First-principles data

At the r2SCAN meta-GGA level, the Ac₂Rh₅B₄(111) surface (Fmmm) shows a specific surface energy of 1.55 J m-2.
According to r2SCAN meta-GGA, the Li₂Ca₂Ta₃O₁₀(001) surface (I4/mmm) (different surface termination) has a specific surface energy of 1.33 J m-2.